Computed values

r2SCAN+rVV10 gives the reaction SiH3* → SiH2* + H* (decomposition of an adsorbed fragment; the group's H moves to a surface Ge atom that is three or more bonds from its site, and its Si atom bonds to a surface Ge atom that is two bonds from its site) at the two atoms of one dimer (Ge-SiH3 and Ge-H) on otherwise clean Si(001)-2×1, with its top layer of Ge (2.36 nm² cell) (remark: a state with two lone dangling bonds may have a lower, spin-polarized form) a ZPE(final state) − ZPE(initial state) of 0.00 eV.

r2SCAN+rVV10 predicts that the etch step F2(g) → F (on a further Si and a further Si) + F (on its neighbour Si), with the surface's Si-Si parted (the first reaction of F2 near the Si-Si back bond of (*Ge)(*Si)(*SiH)SiH; Ge in place of one of the site's Si neighbours) on Si(100)-(2×1), with one H on each dimer atom (1.18 nm² cell) has a zero-point energy correction to the reaction energy, from separated reactants to product of 0.04 eV.

r2SCAN+rVV10 predicts that the reaction Cl* + H* → HCl(g) (recombinative desorption) at two neighbouring top atoms (C-Cl and C-H) on otherwise H-covered 4H-SiC(000-1) (0.98 nm² cell) has a zero-point correction to ΔE$_{rxn}$, to the separated products of -0.16 eV.